When a substitutional O impurity at the N site (site 2 of 3) in YSc4N5 (space group R-3m) (1 out of 15) is calculated with SevenNet-0 (machine-learned potential), the substitution energy E_sub is -3.14 eV.

When a substitutional Pb impurity at the Sb site in a sheet of Bi4Sb2Te9 (1 out of 4) is calculated with DFT (PBEsol), the substitution energy E_sub is 0.07 eV.

We ran DFT (PBE) on In substituting for Mg in Mg2Ag (space group I4/mmm) (1 in 18) (remark: doubtful: it includes the strain energy of another functional's geometry) and found that its substitution energy E_sub is 0.19 eV.

When a substitutional Fe impurity at the Ni site in CoNiSi4 (space group P4/mmm) (1 out of 4) is calculated with MACE-MPA-0 (machine-learned potential), the substitution energy E_sub is 0.22 eV.